First-principles data

amorphous Si4O5N2, one Ar atom, at one cell's bottleneck, in a ring of 6 Si, 1 N and 5 O atoms, centred 1.97 Å from the nearest atom of the undisturbed glass, closest contact Ar to O 2.54 Å | r²SCAN on r²SCAN+rVV10 geometries (remark: not checked against measurements; a learned potential made the glass) | barrier to permeation (highest point of the easiest path through the glass, relative to the free gas): 2.42 eV | barrier to diffusion (highest point of the easiest path through the glass, relative to the lowest site): 2.47 eV